DFT results

Within r2SCAN (on a learned potential's structures, which DFT didn't relax again where its forces were small, with any size correction from that potential's own relaxations), Sr₆YGa(BO₃)₆ in R-3 is found to have a 3D migration barrier of interstitial H of 0.456 eV.
Within DFT (r2SCAN), La₂(CN₂)₃ in R-3c is found to have a formation enthalpy of -0.88 eV per atom. In the lab, La2(CN2)3 (phase not stated) shows a formation enthalpy of -229 kcal/mol (298 K).